r2SCAN+U predicts that GaCrF6 [R-3, rhombohedral] has a hole effective mass mh* in the (001) plane of 7.5 m_0 and a c-axis hole effective mass of 5.4 m_0.
r2SCAN+U gives Cs2UBr5F [Cm] a hole effective mass along [010] of 7.5 m_0 and a hole effective mass at 12° from the a axis of 27 m_0.
r2SCAN meta-GGA gives Er2Cu(SO4)2(TeO3)2 [P-1, triclinic] a hole effective mass at 2° from [10−1] of 28 m_0.
r2SCAN meta-GGA predicts that Cs2RaP2O6 [R-3m, rhombohedral] has a hole effective mass mh* in the (001) plane of 2.0 m_0 and a c-axis hole effective mass of 1.3 m_0.
r2SCAN meta-GGA predicts that MoO3 (molybdenum trioxide) [Pnma, orthorhombic] has a hole effective mass along [010] of 2.2 m_0, a c-axis hole effective mass of 2.5 m_0 and a mh* (∥ a) of 3.7 m_0.
r2SCAN meta-GGA gives LiBiCu2F8 [I422] a hole effective mass mh* in the (001) plane of 22 m_0.
r2SCAN+U gives Ra2Fe2O5 [P4/mmm, tetragonal] a hole effective mass mh* in the (001) plane of 1.2 m_0.
r2SCAN+U+rVV10 predicts that HgMn5Br12 [C2/m, monoclinic] has a hole effective mass along [010] of 1.8 m_0 and a mh* (∥ a) of 1.8 m_0.
r2SCAN+U predicts that VBO3 (vanadium borate) [P21/m, monoclinic] has a hole effective mass at 7° from the a axis of 4.5 m_0, a hole effective mass along [010] of 6.3 m_0 and a mh* (7° from c*) of 20 m_0.
r2SCAN+rVV10 predicts that Rb6BrCl5 [C2/m, monoclinic] has a hole effective mass at 13° from [10−1] of 8.5 m_0, a hole effective mass at 13° from [101] of 15 m_0 and a hole effective mass along [010] of 16 m_0.
r2SCAN+rVV10 gives C8H6BrCl3O [P-1, triclinic] a hole effective mass at 5° from [111] of 2.8 m_0, a hole effective mass at 8° from the a axis of 6.8 m_0 and an effective mass of holes at 25° to the b-axis of 44 m_0.
r2SCAN+rVV10 predicts that GaSe2 [Pm, monoclinic] has a hole effective mass along [010] of 0.26 m_0, a hole effective mass along [101] of 1.2 m_0 and a hole effective mass at 11° from [10−1] of 12 m_0.
r2SCAN+rVV10 gives C11H17ClO3Pd [P-1, triclinic] a mh* (∥ a) of 2.2 m_0.
r2SCAN+rVV10 predicts that Ba2MnInS5 [Cmc21, orthorhombic] has a mh* (∥ a) of 2.1 m_0, a hole effective mass along [010] of 13 m_0 and a c-axis hole effective mass of 38 m_0.
r2SCAN+rVV10 predicts that Tl2SrUS4 [P2/m, monoclinic] has a hole effective mass along [010] of 0.92 m_0 and a mh* (∥ a) of 12 m_0.
r2SCAN meta-GGA predicts that rhombohedral K2LiAlF6 has a hole effective mass mh* in the (001) plane of 6.3 m_0 and a c-axis hole effective mass of 41 m_0.
r2SCAN meta-GGA predicts that HfZrCo2Sb2 [Pm, monoclinic] has a hole effective mass along [010] of 1.4 m_0, a mh* (∥ a) of 1.4 m_0 and a hole effective mass perpendicular to the ab plane of 1.5 m_0.
r2SCAN+rVV10 predicts that C11H8O3 [P-1] has a hole effective mass at 9° from [10−1] of 20 m_0 and a hole effective mass mh* at 30° from the (100) normal of 36 m_0.
r2SCAN+rVV10 predicts that Sr3SnS4 [I4/mmm, tetragonal] has a hole effective mass mh* in the (001) plane of 0.12 m_0 and a c-axis hole effective mass of 7.5 m_0.
r2SCAN+rVV10 predicts that Ba2Cd2Sb3 [C2/m, monoclinic] has a hole effective mass along [010] of 0.15 m_0, a mh* (10° from c*) of 0.49 m_0 and a hole effective mass at 10° from the a axis of 2.9 m_0.
r2SCAN+U gives Eu3FeO6 [Cmc21, orthorhombic] a mh* (∥ a) of 1.7 m_0, a hole effective mass along [010] of 6.0 m_0 and a c-axis hole effective mass of 7.9 m_0.
r2SCAN meta-GGA predicts that Sr2La2MgTi3O12 [P21/c] has a c-axis hole effective mass of 1.4 m_0 and a hole effective mass along [010] of 3.0 m_0.
r2SCAN+rVV10 predicts that C17H15N3O4S [P-1] has a hole effective mass at 4° from [1−10] of 1.5 m_0 and a hole effective mass at 11° from [110] of 39 m_0.
r2SCAN+rVV10 predicts that AgSCl [Cm] has a mh* (21° from c*) of 1.2 m_0, a hole effective mass along [010] of 1.9 m_0 and a hole effective mass at 4° from [10−1] of 3.7 m_0.
r2SCAN meta-GGA gives LiAgF4 [C2/m, monoclinic] a hole effective mass mh* at 5° from [001] of 1.3 m_0, a hole effective mass along [010] of 5.9 m_0 and a hole effective mass mh* at 5° from the (100) normal of 22 m_0.
r2SCAN+rVV10 gives GeH2At2 [C2/m, monoclinic] a mh* (∥ a) of 0.73 m_0 and a hole effective mass along [010] of 0.73 m_0.
r2SCAN meta-GGA gives Ru(TeO3)2 [P21/c, monoclinic] a c-axis hole effective mass of 3.8 m_0, a hole effective mass along [010] of 7.8 m_0 and a mh* (⊥ bc plane) of 16 m_0.
r2SCAN meta-GGA predicts that Rb2SrCeO4 [P2/m, monoclinic] has a hole effective mass at 3° from [10−1] of 0.89 m_0, a hole effective mass along [101] of 9.6 m_0 and a hole effective mass along [010] of 14 m_0.
r2SCAN meta-GGA gives Ca2LaAgF8 [I4/mmm] a hole effective mass mh* in the (001) plane of 10 m_0.
r2SCAN meta-GGA gives LiLa2AgO2S2 [P-4m2, tetragonal] a hole effective mass mh* in the (001) plane of 0.72 m_0 and a c-axis hole effective mass of 2.4 m_0.
r2SCAN+rVV10 gives ZnIn2TeSe3 [P1, triclinic] a hole effective mass at 6° from [11−1] of 0.17 m_0, a hole effective mass at 19° from [111] of 1.1 m_0 and a hole effective mass at 19° from [1−10] of 2.8 m_0.
r2SCAN+rVV10 predicts that Cs2TeBr4Cl2 [I4/mmm, tetragonal] has a hole effective mass mh* in the (001) plane of 0.98 m_0 and a c-axis hole effective mass of 29 m_0.